Calculated properties

GGA-PBEsol gives Ti2Rh2In (P4/mbm) a D(E) averaged from about 0.2 eV below to about 0.2 eV above EF of 0.750 states/eV per atom. PBEsol+SOC gives AuCo7 (Fm-3m, #225) a D(E) averaged from about 0.2 eV below to about 0.2 eV above EF of 1.327 states/eV per atom, a highest spin magnetic moment among all atomic sites of 1.704 Bohr magnetons and a magnitude of the largest atomic orbital magnetic moment of 0.078 Bohr magnetons. HSE gives Al2NSn (P6_3/mmc, #194) (on the lattice of Sc2SnN) a D(E) averaged from about 0.2 eV below to about 0.2 eV above EF of 0.374 states/eV per atom. r2SCAN-L gives Al2Co3Nb (P4/mmm, #123) a D(E) averaged from about 0.2 eV below to about 0.2 eV above EF of 0.516 states/eV per atom. DFT-LDA predicts that Ni2V (I4/mmm, #139) has a D(E) averaged from about 0.2 eV below to about 0.2 eV above EF of 0.797 states/eV per atom and a ⟨vF⟩ of 2.273 10⁵ m/s. MS-PBEl predicts that BaNbS3 (Pm-3m, #221) (+1.5% biaxial strain in the (001) plane) has a D(E) averaged from about 0.2 eV below to about 0.2 eV above EF of 0.292 states/eV per atom, a strain energy of 4.477 meV/atom and a direction-averaged in-plane stress σip (positive for tension) of 2.231 GPa. r²SCAN predicts that B3CTi4 (Pm-3m, #221) has a D(E) averaged from about 0.2 eV below to about 0.2 eV above EF of 0.484 states/eV per atom. GGA-PBEsol gives CrCu2GeSe4 (I-42m, #121) (-1.5% biaxial strain in the (001) plane) a D(E) averaged from about 0.2 eV below to about 0.2 eV above EF of 0.515 states/eV per atom, a spin polarization ratio near the Fermi energy of 60.55 %, a highest spin magnetic moment among all atomic sites of 3.138 Bohr magnetons, a strain energy of 1.593 meV/atom and a direction-averaged in-plane stress σip (positive for tension) of -0.686 GPa. mBEEF predicts that AlCu6Ni (P4/mmm, #123) has a D(E) averaged from about 0.2 eV below to about 0.2 eV above EF of 0.403 states/eV per atom. revTPSS predicts that GeORb (I4/mmm, #139) (at 3 GPa) has a D(E) averaged from about 0.2 eV below to about 0.2 eV above EF of 0.211 states/eV per atom. GGA-PBEsol gives Hf3NV (C2/m, #12) a D(E) averaged from about 0.2 eV below to about 0.2 eV above EF of 0.781 states/eV per atom. optB86b-vdW gives Co4PdSc5 (P4/mmm, #123) a D(E) averaged from about 0.2 eV below to about 0.2 eV above EF of 0.549 states/eV per atom.